First-principles data

Compound, Symmetry, Case, Theory, Remark, Result
Pt3S3TeSe2, Cm, -, r2SCAN+SOC, doubtful: it includes the strain energy of another functional's geometry, energy of formation -0.4 eV per atom
Hf2Zr4FeSn2, Amm2, -, PET-OMat-S (machine-learned potential), -, transverse speed of sound in a polycrystal 2.530 km/s; elastic Debye temperature 303.0 K
(10-10) Ba3FeSb2O6 surface, P-3m1, 15.0 Å thick layer, HSE06, not the ground state, theoretical band gap 0.0 eV
PdGeS3, Cmc21, "sheet, 2 layers", r2SCAN+rVV10, -, electron affinity 4.8 eV